First-principles data

Within DD-PBE0 on HSE06 geometries, Al_Hf-Sc_Hf in ordered Hf0.5Zr0.5O2 (space group Pc) (polar orthorhombic phase, Hf and Zr in alternate (001) planes, charge -1, spin 1/2, about C1 symmetry, nucleus: Sc with 7 O at 2.04 to 2.58 Å, part of the defect, 2.58 Å from the atom with the most spin) (remark: this charge is never the stable one) is found to have a N↑ − N↓ in the atom's Voronoi cell of -0.002 electrons.